Computed values

crystal	system	theory	remark	product-state length of the newly formed Hf–N bond [Å]
β-Si3N4(0001) with 6.0 OH/nm² and 6.0 NH/nm²	reaction N-H* + Hf(OiPr)4 → N-Hf(OiPr)3* + iPrOH (Hf(OiPr)4 = tetraisopropoxohafnium), A = 1.50 nm² per cell	r²SCAN+rVV10	the slab has a lower form	2.21
AlN(0001), with NH2 on three in four of the top Al atoms and NH3 on the rest	reaction N-H* + Hf(NMe2)4 → N-Hf(NMe2)3* + HNMe2 (Hf(NMe2)4 = tetrakis(dimethylamido)hafnium), 1.00 nm² cell	r²SCAN+rVV10	includes a surface proton's move; the polar slab has an unscreened field	2.37